- V2Ti2Si2C (#8), at 6 GPa: r2SCAN longest center-to-vertex distance in the Si coordination polyhedron 3.069 Å, volumetric strain -3.715 %
- CuCo2Ti3 (#164): WC computed band gap 0.0 eV
- Sc5P4S (#139), at 3 GPa: HISS mean atomic volume 18 Å³/atom
- RhAgNa2Cl6 (#225): r2SCAN enthalpy of formation -1.2 eV per atom
- Cu3ScO6 (#65), -1% uniaxial strain along [010]: r2SCAN mean atomic volume 10 Å³/atom
- Ni2Pd3RuSi3 (#38): HSE06 minimum optical phonon frequency ω_min at the Γ point (imaginary modes negative) 91.29 cm⁻¹
- Cd2Zn2S3Se (P3m1): HSE03 computed direct band gap 2.137 eV
- Ti4Zr2GeAs2 (#38), at 4.5 GPa: AM05 DOS near E_F (about ±0.2 eV) 0.541 states/eV per atom
- RaLi2SiSe4 (#121): PBEsol bulk elastic modulus 37 GPa
- infinite-layer CuSrO2 (#123), at 8 GPa: LDA DOS near E_F (about ±0.2 eV) 0.175 states/eV per atom, average Fermi velocity 6.799 10⁵ m/s
- Mg2Ge2P3As (Pm), -3% uniaxial strain along [001]: PBEsol mean atomic volume 23 Å³/atom
- MoTi2C (Cmcm): PBEsol DOS near E_F (about ±0.2 eV) 0.699 states/eV per atom